{"compound": "Cd₂HgTe₃", "system": "film, in (010) orientation,, approximately 14 Å thick, {110} in cubic notation", "method": "HISS", "ionization potential [eV]": 5.71}
{"compound": "Ti₂Mo₃Si₄", "space_group": "P2₁/c", "system": "substitutional Bi on the Si site (Bi_Si) (next to 4 Mo, 1 Si and 4 Ti), 1 of 16 replaced", "method": "HSE06", "substitution energy [eV]": 3.44}
{"compound": "lithium-intercalated graphite (LiC₆)", "system": "(101̄0)-oriented surface, 7.5 Å thick", "method": "LDA", "remark": "doubtful: it includes the strain energy of another functional's geometry", "specific surface energy [J m-2]": 4.23}
{"compound": "Ni₅Si₃", "space_group": "P6₃/mcm", "system": "neutral vacant Ni site (Va_Ni) (5-fold site), 32-atom simulation cell", "method": "PBEsol", "remark": "doubtful: the average over energy may be far from the value at the Fermi level itself, and can even change the other way", "density of states N(E) averaged over approximately EF ± 0.4 eV [states/eV per atom]": 0.380}